HSEsol predicts that monoclinic Mg3CuRbTe4 (Pm) has a static permittivity of 7. PBE0 gives rhombohedral Hf2Zn2LuF15 (R3c) a static permittivity of 6. r2SCAN0 predicts that La2W3O12 (Pbcn) has a static permittivity of 6. r2SCAN+rVV10 gives CuAu-I AlGaAs2 a static permittivity of 12.